Simulation summary

Within HSE06 ΔSCF on r²SCAN+rVV10 geometries, a C atom (in C2H3O2; bonded to 3 H and C) of reacted acetic acid (split into C2H3O2 (on Zr) and H (on O)) on hydroxylated monoclinic ZrO2(001), with 7.5 bridging OH per nm² (coverage 0.93 per nm²) (remark: not checked against measurements; other products may be lower) is found to have a core-level C 1s binding-energy shift (relative to C bonded to 3 H and C in gaseous AcOH) of -1.47 eV. An O atom (bonded to 1 Ga and 3 Zn; 3.26 Å from the defect) at interstitial H (charge -1; as H on metal; nearest metals Zn at 1.7 Å, Zn at 1.7 Å, Ga at 2.6 Å, Ga at 3.0 Å and Zn at 3.4 Å) in gallium zinc oxide (amorphous, 1 Ga per 1 Zn) was studied in LAK on r²SCAN geometries (remark: such values missed their lab check; a learned potential made the glass; the structure isn't a minimum in HSE06; usually not the lowest form at this charge; the sign means little, as η is near 1), where its quadrupole coupling C_Q of ¹⁷O equals 2.91 MHz. Within rev-vdW-DF2, the band of the antisymmetric C-H stretch of CH3 bonded to three Mo (one mode per cell) at the reacting site after the step AlMe2(OiPr) → AlMe(OiPr)* + Me* on adsorbate-free Mo(110) (in-plane cell area of 1.1 nm²) (remark: the product may have lower forms) is found to have a mean length of the stretching bonds of 1.131 Å. Within r²SCAN+rVV10, the band of the bend of OH bonded to Si (the lower in wavenumber of 2 such; 4 modes per cell) at the reacting site before the step O-H* + SiMe3Cl → O-SiMe3* + HCl on amorphous SiO2 with 4.1 OH/nm² (in-plane cell area of 1.5 nm²) (remark: such values missed their lab check in r2SCAN+rVV10; one small patch, and a learned potential made the glass) is found to have a harmonic wavenumber of the band's lowest mode of 848 cm-1 and a harmonic wavenumber of the band's highest mode of 919 cm-1. Within RPBE//rev-vdW-DF2, splitting of CHCCHCHCCH2C* into co-products CHCCHCHC* and CH2C* on the (100) face of iridium is found to have an activation barrier from the adsorbed reactant of 1.10 eV. PH3/α-Al2O3(1-102) (clean surface) (non-dissociative adsorption, θ = 0.82 nm⁻²) was studied in r²SCAN+rVV10, where its deformation energy of the surface equals 0.16 eV, its deformation energy of the adsorbate equals 0.06 eV, its interaction energy of the deformed adsorbate and surface equals -1.11 eV, its nonlocal dispersion term of the adsorption energy equals -0.19 eV, its zero-point energy change on adsorption equals 0.09 eV and its highest harmonic wavenumber of the adsorbate equals 2472 cm-1. Within r²SCAN ΔSCF, an In atom (neighbours O at 2.09, 2.14, 2.17, 2.20 and 2.36 Å; H at 1.95 Å; nearest metal Ga at 3.06 Å; 1.95 Å from the defect) at an O vacancy holding one H (charge +1; as H on metal; the missing O was bonded to 4 In; nearest metals In at 2.2 Å, In at 2.2 Å, In at 2.5 Å, In at 2.6 Å and Ga at 3.6 Å) in indium gallium oxide (amorphous, 2 In per 1 Ga) (remark: not checked against measurements; a learned potential made the glass; without the cell's charged background, about 0.2 eV higher per unit of positive charge) is found to have a core-level In 3d binding-energy shift (relative to its element's mean in the defect-free film) of 0.22 eV. Within RPBE on rescaled r²SCAN geometries, migration of the He interstitial in orthorhombic titanium monosilicide (TiSi) in Pnma (remark: not checked against measurements) is found to have a migration barrier for diffusion in three dimensions (without zero-point energy) of 0.87 eV and a migration barrier for diffusion in three dimensions (with zero-point energy from r2SCAN) of 0.90 eV. An O atom (bonded to 4 Zn at 1.96 to 2.04 Å) (the higher in coupling of 2 such) in indium zinc oxide (amorphous, 1 In per 5 Zn) (pristine, quenched model 5) was studied in LAK on r²SCAN geometries (remark: such values missed their lab check; a learned potential made the glass), where its quadrupole coupling C_Q of ¹⁷O equals -2.47 MHz. Ag impurity in orthorhombic titanium disilicide (TiSi2) in Cmcm (chemical-potential range limited by precipitation of the pure elements or by vacancies forming spontaneously, without other compounds as competing phases) was studied in r2SCAN (remark: this method missed its lab check; this route is in doubt), where its equilibrium activation energy of diffusion by Ti vacancies, from its most stable site (Ti-rich) equals 11.25 eV and its equilibrium activation energy of diffusion by Ti vacancies, from its most stable site (Si-rich) equals 7.73 eV. Within r²SCAN+rVV10, one Ne atom in LaAlO3 in non-crystalline form (at one cell's bottleneck, in a ring of 1 Al, 3 La and 4 O atoms, centred 1.43 Å from the nearest atom of the undisturbed glass, closest contact Ne to O 2.36 Å, at the transition state) (remark: a learned potential made the glass; bonds of the glass change; the top is approximate, as no saddle converged) is found to have a Bader charge of Ne of -0.06 e, a largest displacement of an atom of the glass of 1.02 Å and a strain energy of the glass of 1.26 eV. Within PBEsol, the band of the O-H stretch of OH bonded to Ga (one mode per cell) at the reacting site before the step O-SiH2(NEt2)* + H2O → O-SiH2(OH)* + HNEt2 (earlier: SiH2(NEt2)2 binds at O-H and loses NEt2 as HNEt2) on amorphous InGaZnO4 with 6.9 OH/nm² (in-plane cell area of 1.2 nm²) (remark: one small patch, and a learned potential made the glass) is found to have a mean length of the stretching bonds of 0.973 Å. Within r2SCAN, the Mo(110)/BCC Ta(110) coincidence interface doped with Mg (solute coverage 1 atom per 0.63 nm², 9:8 coincidence cell, 19.5° rotation, Ta strained 1.1% and 1.1%) (remark: not checked against measurements; an idealized interface, with no sites tried inside the Ta; an atom of the conductor has entered the other material) is found to have a free-surface segregation energy from a substitutional site in bulk Mo (negative if bound) (solute on the Mo fracture surface) of -2.28 eV. Within rev-vdW-DF2, AlH2(EtCp) adsorbed on Al-terminated NiAl(100) (remark: an adsorbate's ring lies on the surface, and has nearly left its metal) is found to have a zero-point energy change on adsorption of -0.03 eV, a net Bader charge on the adsorbate of -2.91 e, a work function change on adsorption (one adsorbate per 1.0 nm²) of -0.11 eV and a highest harmonic wavenumber of the adsorbate of 2998 cm-1. the AbbA BccB → AbbA CaaC sliding transition in GaSe-type In2SSe bilayers with S faces at the interface (Se-In-In-S below, S-In-In-Se above) (site order: bottom to top, uppercase = anion) was studied in rev-vdW-DF2 (remark: the same calculation in r2SCAN+rVV10 missed its lab check; sensitive to the choice of valence shells), where its width of a shear domain wall (Frenkel-Kontorova model) equals 3.10 nm. Within G0W0@ωB97X-D3(BJ)//ωB97X-D3(BJ), gaseous MoCp(CO)2 (name: dicarbonyl(cyclopentadienyl)molybdenum) (remark: not checked against measurements) is found to have a binding energy of occupied level 19 (counted from the highest, with levels of like energy grouped) of 27.3 eV and a binding energy of occupied level 20 (counted from the highest, with levels of like energy grouped) of 33.3 eV. Ge–Si bond cleavage in GeH2(SiH3)-SiH3 (a cluster model of SiGe) by F⁻ in aqueous solution (adduct-free direct pathway, 1 M etchant, 4 added explicit waters) was studied in ωB97M-V/SMD//B3LYP-D4 (remark: this method missed its lab check; ωB97M-V's barriers for Ge and SiGe are far above those from measured etch rates), where its gas-phase electronic part of the Gibbs energy barrier at 25 °C equals 74.5 kJ/mol, its continuum solvation part of the Gibbs energy barrier at 25 °C equals 46.7 kJ/mol, its zero-point part of the Gibbs energy barrier at 25 °C equals -7.6 kJ/mol, its thermal enthalpy part of the Gibbs energy barrier at 25 °C equals 0.7 kJ/mol and its entropic (-TΔS) part of the Gibbs energy barrier at 25 °C equals 52.4 kJ/mol. Within r2SCAN, an O atom (bonded to 3 Ga and 1 Zn; to 2 Ga and 1 Zn without the defect; 3.95 Å from the defect) at an O vacancy (charge +2; the missing O was bonded to 2 Ga and 1 Zn; nearest metals Ga at 2.0 Å, Ga at 2.3 Å, Zn at 2.5 Å, Ga at 3.1 Å and Ga at 3.4 Å) in gallium zinc oxide (amorphous, 2 Ga per 1 Zn) (remark: such values missed their lab check; a learned potential made the glass; includes a lasting rearrangement of the glass; the sign means little, as η is near 1) is found to have a quadrupole coupling C_Q of ¹⁷O of 3.27 MHz and a field-gradient asymmetry η of 0.99. The reaction Si-H* + BMe3 → Si-BMe2* + CH4 (ligand exchange on a hydrogen-ended surface) on dimerized silicon (100)-(2×1) with one Si–H bond per dimer atom (in-plane supercell area of 1.18 nm²) was studied in HSE06-D3(BJ)//r²SCAN+rVV10 (remark: its k-points omit Γ, so the gap may be too wide), where its lowest unoccupied level of the slab (after the step, with any gaseous product gone, relative to vacuum) equals -3.13 eV. Within r²SCAN+rVV10, an Al atom (in C2H6Al; bonded to 2 C, and to Al of the surface) of the adsorbed product of the step AlMe3 → AlMe2* + Me* on adsorbate-free Al(111) (adsorbate coverage of 0.91 per nm²) (remark: the product may have lower forms) is found to have a bond length Al-C of 1.97 Å, a bond length Al-Al (to the surface) of 2.77 Å and a height above the adsorbate-free surface's top heavy atom of 2.3 Å. Within LAK on r²SCAN geometries, an O atom (bonded to 1 In and 3 Zn; 3.66 Å from the defect) at interstitial H (charge +1; as a hydroxyl; nearest metals Zn at 2.2 Å, In at 2.5 Å, In at 2.7 Å, Zn at 2.8 Å and Zn at 2.9 Å) in indium zinc oxide (amorphous, 1 In per 2 Zn) (remark: such values missed their lab check; a learned potential made the glass) is found to have a quadrupole coupling C_Q of ¹⁷O of -1.89 MHz. Within r2SCAN, an excess Mo atom in non-crystalline Al3O3N (total cell charge +2, mean over cells of the lowest-energy site) (remark: this method missed its lab check; a learned potential made the glass) is found to have a distance from Mo to its nearest atom of 2.14 Å. Mn on Zn's site in wurtzite ZnO in P63mc (neutral, 5 unpaired electrons, 1e20 defects/cm³) was studied in r²SCAN + T-matrix and Boltzmann transport (remark: this method missed its lab check; leaves out scattering by the defect's spin or reorientation), where its mean phonon-defect scattering rate from the force-constant change alone (1.5 THz) equals 0.45 ns⁻¹, its mean phonon-defect scattering rate from the force-constant change alone (2 THz) equals 1.9 ns⁻¹, its mean phonon-defect scattering rate from the force-constant change alone (3 THz) equals 16 ns⁻¹ and its mean phonon-defect scattering rate from the force-constant change alone (4 THz) equals 12 ns⁻¹. Within r2SCAN, a Zn atom (bonded to 5 O; 3.44 Å from the defect) at an O vacancy with one H 3.8 Å away (charge -1; as H on metal; the missing O was bonded to 3 In and 1 Zn; the metals nearest to the vacant site are Zn at 1.8 Å, In at 1.8 Å, In at 2.2 Å, Zn at 2.9 Å and In at 3.2 Å) in indium zinc oxide (amorphous, 2 In per 1 Zn) (remark: not checked against measurements; a learned potential made the glass; it may ionize in a larger cell; metals trap two of the electrons, and in HSE06 such forms are almost never as stable as charge +1; without the cell's charged background, about 0.2 eV higher per unit of positive charge; with the core hole its sign may differ) is found to have an initial-state Zn 1s binding-energy shift (relative to its element's mean in the defect-free film) of 0.03 eV and an initial-state Zn 1s binding-energy shift (relative to the same atom without the defect) of 0.25 eV. Within RPBE, diffusion of the Si self-interstitial along the (103)[010] symmetric tilt grain boundary in C11b WSi2 (remark: not checked against measurements) is found to have a migration barrier in the easiest direction minus the bulk's, plus the segregation energy of -1.20 eV. An N vacancy (charge +1; 0.8 Å into the Al0.25Ga0.75N from the interface at the N face (000-1) of Al0.25Ga0.75N; nearest its centre are Si at 1.7 Å, Ga at 1.9 Å and Ga at 2.0 Å) in a stack of Si3N4/Al0.25Ga0.75N stack with interfaces on the polar Al0.25Ga0.75N faces was studied in PBEsol on HSE06 geometries (remark: atoms' shifts narrowly missed their lab check; one small model of the interface), where its initial-state N 1s binding-energy shift caused by the defect (one atom 3.3 Å from the defect's centre, the lower in value of 2 sorts there) equals 0.53 eV and its initial-state N 1s binding-energy shift caused by the defect (one atom 3.3 Å from the defect's centre, the higher in value of 2 sorts there) equals 0.66 eV. The band of the skeletal bend at O bonded to Al, C and Ru (mixed with the rock of CH3 bonded to C; the higher in wavenumber of 2 such; one mode per cell) at the reacting site after the step AlMe2(OiPr) → AlMe(OiPr)* + Me* on adsorbate-free Ru(0001) (in-plane cell area of 1.0 nm²) was studied in r²SCAN+rVV10 (remark: not checked against measurements; the product may have lower forms), where its infrared intensity (per cell, field normal to the surface) equals 2.0 km/mol. A Ga atom (bonded to 4 O; 3.96 Å from the defect) at an O vacancy with one H 4.1 Å away (charge +1; as H on metal; the missing O was bonded to 3 Ga; the metals nearest to the vacant site are Ga at 2.2 Å, Ga at 2.6 Å, Ga at 2.9 Å, Ga at 3.1 Å and Ga at 3.1 Å) in indium gallium oxide (amorphous, 1 In per 5 Ga) was studied in HSE06 on r²SCAN geometries (remark: such values missed their lab check; a learned potential made the glass), where its quadrupole coupling C_Q of ⁷¹Ga equals -19.1 MHz. Within B2GP-PLYP-D3(BJ)//ωB97X-D3(BJ), the gas-phase dissociative ionization e⁻ + Nb(NMe2)5 → Nb(NMe2)4 + NMe2⁺ (rearranged) + 2 e⁻ (remark: not checked against measurements) is found to have a thermochemical threshold energy at 0 K of 8.08 eV. Within r2SCAN, an ordered alloy with sulfur at a site fraction x = 1/8 on the phosphorus sublattice of indium(III) phosphide (InP) in F-43m (F-43m In8P7S cell, zero net charge, [111] tensile loading, transverse and shear stresses relaxed) is found to have a true tensile stress (at 1% tensile strain) of 0.72 GPa, a true tensile stress (at 2.5% tensile strain) of 1.90 GPa, a true tensile stress (at 5% tensile strain) of 4.02 GPa, a true tensile stress (at 7.5% tensile strain) of 6.05 GPa, a true tensile stress (at 10% tensile strain) of 7.87 GPa and a true tensile stress (at 12.5% tensile strain) of 9.33 GPa. Within ωB97M-V//ωB97X-D3(BJ), the gas-phase oxygen transfer Rh(EtCp) + N2O → RhO(EtCp) + N2 is found to have a Eckart tunneling factor at the highest transition state (100 °C, triplet path) of 1, a Eckart tunneling factor at the highest transition state (200 °C, triplet path) of 1, a Eckart tunneling factor at the highest transition state (300 °C, triplet path) of 1 and a Eckart tunneling factor at the highest transition state (400 °C, triplet path) of 1. Within PBEsol on r²SCAN geometries, dissolved Li in Ta2C in P-3m1 (rich limits set by the pure elements or spontaneous vacancies, ignoring other compounds) (remark: not checked against measurements) is found to have an equilibrium activation energy of diffusion as an interstitial, from its most stable site (Ta-rich) of 2.98 eV and an equilibrium activation energy of diffusion as an interstitial, from its most stable site (C-rich) of 3.98 eV.